{"compound": "amorphous In-Ga-O with In:Ga = 2:1", "system": "In atom (with a share of the trapped electrons; neighbours O at 2.18, 2.24 and 2.31 Å; nearest metal Ga at 3.09 Å; 2.82 Å from the defect) at interstitial H (charge -1; as a hydroxyl; nearest metals Ga at 2.3 Å, In at 2.4 Å, In at 2.5 Å, In at 2.7 Å and In at 2.8 Å)", "method": "HSE06 on r²SCAN geometries", "remark": "such values missed their lab check, which had only other elements; a learned potential made the glass; it may ionize in a larger cell; metals trap two of the electrons, and in HSE06 such forms are almost never as stable as charge +1", "¹¹⁵In quadrupolar coupling constant C_Q [MHz]": -334, "quadrupole asymmetry parameter η": 0.35}
{"compound": "hydroxylated monoclinic HfO2(-111), with 2.3 terminal OH and 2.3 bridging OH per nm²", "system": "reaction O-H* + Cu(hfac)(vtms) → O-Cu(vtms)* + Hhfac (first ligand exchange; vtms = vinyltrimethylsilane), 1.31 nm² cell", "method": "ωB97M-V//r²SCAN+rVV10", "remark": "not checked against measurements; a bond of the adsorbed molecule has already changed; other bonds change too", "adsorption energy before reaction, E(adsorbed) − E(separated) [eV]": -2.21}
{"compound": "O3* → O2* + O* step on an Ir(111) slab with 2.5 Me-amd per nm² already adsorbed", "system": "1.61 nm² cell, Me-amd: N,N'-dimethylacetamidinate", "method": "rev-vdW-DF2", "remark": "this method missed its lab check on clean surfaces' barriers; an adsorbed state may be short-lived; no saddle was found on the path", "proposed-path E_max relative to infinitely separated product adsorbates [eV]": 2.16}
{"compound": "Al(CH3CH(CH2)CH3)2(dmap) adsorbed on Al-terminated NiAl(100)", "system": "dmap: 1-dimethylamino-2-propoxide", "method": "detailed balance with unit sticking on optB88-vdW//rev-vdW-DF2", "remark": "the same calculation in rev-vdW-DF2 missed its lab check on binding energies", "log10(kd/s⁻¹) for desorption at 200 °C": -10.0, "log10(kd/s⁻¹) for desorption at 300 °C": -4.8, "log10(kd/s⁻¹) for desorption at 400 °C": -1.2}
{"compound": "polar Pca2₁ HfO2 containing La on 6.25% of cation sites together with compensating O-site vacancies on 1.56% of O sites", "system": "+2% biaxial strain relative to the polar phase's (111) plane, lowest-energy orientation for this phase, one Hf30La2O63 SQS cell", "method": "r²SCAN+rVV10", "remark": "not checked against measurements", "minimum pseudocubic lattice parameter [Å]": 5.088, "intermediate axis length of the pseudocubic unit cell [Å]": 5.122, "longest pseudocubic lattice constant [Å]": 5.308}
{"compound": "the aqueous cleavage of the Si-N bond of Si(NH2)(OH)2-NH2 (a cluster model of silicon nitride) by water (helped by NH3)", "system": "3 further explicit waters, etchant at 1 mol/L, associative path", "method": "r²SCAN-D4/SMD//B3LYP-D4", "remark": "this method missed its lab check; in ωB97M-V/SMD it lies below a neighboring minimum, so is no barrier from that side", "TS2 free energy referenced to the free reactants (H-transfer step, T = 25 °C) [kJ mol⁻¹]": -0.7}
{"compound": "near-interface Si vacancy with added H at HfO2 on Si(001)", "system": "depth 3.1 Å in the Si, upper (001) face against HfO2, interface 1", "method": "hybrid DFT (HSE06)", "remark": "one site in one model; the passivant doesn't stay bonded at the defect; includes a wider rearrangement of the stack; its rebonding leaves an atom further out short of a bond; the defect moves or rebonds away from this site; its depth differs with its charge; this method missed its lab check", "+3/+2 trap level above the silicon valence band edge [eV]": 0.59}
{"compound": "unpassivated (010) face of β-Ga2O3", "system": "ordered monolayer of the thiol C18H38S (R-SH → RS* + H*, R = octadecyl, H* on a surface anion)", "method": "r²SCAN+rVV10 on rev-vdW-DF2 geometries", "remark": "not checked against measurements; the uncoated surface has a lower, rebuilt form; a small difference, which magnifies errors; at one density or more, includes a rearrangement of the surface", "differential reaction energy per molecule from 1.46 to 2.91 molecules/nm² (negative = favorable) [eV]": -3.6}
{"compound": "the aqueous cleavage of the Ge-Si bond of GeH(OH)2-SiH3 (a cluster model of SiGe) by HF with H3O⁺", "system": "3 further explicit waters, etchant at 1 mol/L, its parts already together, associative path", "method": "ωB97M-V/C-PCM//B3LYP-D4", "remark": "this method missed its lab check; ωB97M-V's barriers for Ge and SiGe are far above those from measured etch rates", "overall free-energy barrier ΔG‡ (25 °C, largest climb from the reactants or any earlier minimum, even an off-pathway one) [kJ mol⁻¹]": 196.6, "lg(k/s⁻¹) per bond from Eyring theory at 25 °C and c(preassociated etchant) = 1 mol/L": -21.7}
{"compound": "MgZn3Se4", "space_group": "P-43m", "system": "interstitial arsenic, ordered phase of the alloy", "method": "r²SCAN with HSE06 band edges", "remark": "a lower state may be missing; a charge may not be stable", "zero-phonon energy for hole capture at a centre of charge 0 [eV]": 1.67, "E_rel (h⁺ capture at q = 0) [eV]": 1.20}
{"compound": "reaction HN(CH3)2* → N(CH3)2* + H* on Al-terminated γ-TiAl(110) precovered with 8.8 C per nm²", "system": "surface cell area 1.37 nm²", "method": "rev-vdW-DF2", "remark": "the layer has a lower arrangement that the search missed; the surface itself rearranges; counts from the reactant's rearranged layer; may include a further rebuilding of the surface; the layer is metastable", "dTS(N-H), breaking bond [Å]": 1.51, "rigid-slab imaginary frequency at the first-order saddle point, given as a positive number [cm⁻¹]": 893, "ZPE correction to Ea,fwd [eV]": -0.21}
{"compound": "VSi2", "space_group": "P6_222", "system": "free-standing [2-1-10] nanowire (d = 1.17 nm), 39 atoms per unit cell, composition V13Si26", "method": "RPBE on rescaled r²SCAN geometries", "remark": "partly reconstructed from the ideal cut", "maximum atomic magnetic moment [Bohr magnetons]": 1.54, "minimum local magnetic moment (negative if antiparallel to the largest) [Bohr magnetons]": -0.10, "net total of the atom-resolved magnetic moments (39-atom cell) [Bohr magnetons]": 1.46}
{"compound": "Cl-covered Ge(001)-2×1", "system": "reaction AsH3(g) + Cl* → AsH2* + HCl(g) (exchange with a surface group; the two bonds swap partners) at a surface Ge atom, 2.56 nm² cell", "method": "ωB97M-V//r²SCAN+rVV10", "remark": "not checked against measurements; a higher saddle may lie on the way; the saddle covers only a later part of the step; the saddle covers only part of the step", "reverse barrier from the adsorbed products [eV]": 0.80}
{"compound": "adsorbate-free monoclinic ZrO2(001) surface", "system": "ordered monolayer of the thiol C4H10S (R-SH → RS* + H*, R = butyl, H* on a surface anion), 2.48 molecules/nm², 2 per cell", "method": "rev-vdW-DF2", "N_gauche in the tails [per cell]": 0, "average number of molecule–surface bonds [per molecule]": 2, "average S–Zr bond length (molecule–surface) [Å]": 2.74}
{"compound": "SiO2 with an underlying Si3N4 layer", "system": "N atom (bonded to 3 Si at 1.75 to 1.90 Å; 3.2 Å from the defect's centre; 3.1 Å into the amorphous Si3N4 from the interface) at an O vacancy (charge 0; 0.3 Å into the amorphous Si3N4 from the interface) in a stack", "method": "hybrid DFT (HSE06)", "remark": "one small model of the interface", "ground-state IAO charge of N [e]": -1.07}
{"compound": "gaseous NbPhF4⁻", "system": "doublet, anion of: tetrafluoro(phenyl)niobium", "method": "ωB97X-D3(BJ)", "centre-to-ligand Nb–C distance [Å]": 2.182, "length of the shortest bond between central Nb and ligand F [Å]": 1.898, "longest Nb–F distance from the central atom to a ligand [Å]": 1.993, "min ∠C-Nb-F [deg]": 91, "largest C–Nb–F bond angle [deg]": 111, "minimum bond angle θ(F–Nb–F) [deg]": 90}